DFT results

- layer of O atoms adsorbed on the (021) surface of ZrSi2 terminated by Si, axes c < a < b, 9.8 O atoms/nm²: RPBE on rescaled rev-vdW-DF2 geometries (remark: the same calculation in rev-vdW-DF2 missed its lab check on pure metals) mean E_ads per O from H2O(g) with release of H2(g), negative for exothermic adsorption -0.93 eV